DFT results

Crystal & Symmetry & System & Functional & Ionization potential [eV] \\
\hline
Ca2AuBi & Fm-3m & (110) surface, 5.3 Å film & vdW-DF2 & 3.67 \\